ZrAuIn (No. 216), (111) plane strained biaxially by -1.5% by PBEsol => computed smallest direct gap 0.421 eV
Pb2Bi2STe4 (No. 160) by r2SCAN => computed smallest direct gap 0.423 eV